Simulation summary

Na2Si2S5 (Cmcm, no. 63)
functional: r²SCAN
rigidity modulus: 6.2 GPa
modulus of elasticity: 17.0 GPa
Poisson's ratio ν: 0.36
mass per unit volume: 2.06 g/cm³
bulk modulus: 20.9 GPa
A^U: 1.6
experiment: Na2Si2S5 (orthorhombic): density 2.09 g/cm³ (experimental density)